DFT results

DFT (r2SCAN) predicts that 193Ir Mössbauer spectroscopy of double perovskite La$_{2}$CuIrO$_{6}$ (P-1) has a site-averaged isomer shift δ$_{IS}$ (rel. to Ir metal) of -0.95 mm/s.